formula, space group, case, method, remark, ordinary low-field Hall coefficient R_H for B ∥ a at 295 K (negative for electrons) [×10⁻¹⁰ m³/C], weak-field ordinary Hall constant at 295 K for a c-axis field (positive if hole-like) [×10⁻¹⁰ m³/C], "ordinary R_H at 295 K (low-field limit, directional average, negative if electron-like) [×10⁻¹⁰ m³/C]"
LiAuSn, P63/mmc, r2SCAN-optimized geometry, HSE06 + Boltzmann transport with a constant relaxation time, the same calculation in r2SCAN missed its lab check on Hall coefficients for a constant mean free path, 1.65, 5.97, 3.09